Calculated properties

Q: What does r²SCAN give for an O atom (bonded to 3 In and 1 Zn; 3.70 Å from the defect) at an O vacancy holding one H (charge -1; as H on metal; the missing O was bonded to 2 Ga and 1 Zn; nearest metals Ga at 1.6 Å, Zn at 1.7 Å, Ga at 2.1 Å, Ga at 3.1 Å and Zn at 3.5 Å) in amorphous InGaZnO4 quenched at 3 K/ps (remark: not checked against measurements; a learned potential made the glass; it may ionize in a larger cell; metals trap two of the electrons, and in HSE06 such forms are almost never as stable as charge +1; without the cell's charged background, about 0.2 eV higher per unit of positive charge; with the core hole its sign may differ)?
A: The O 1s BE shift (initial state only) vs. mean O BE of the defect-free film is -0.05 eV and the initial-state O 1s core-level shift (CLS) from the same atom's binding energy in the pristine structure is -0.21 eV.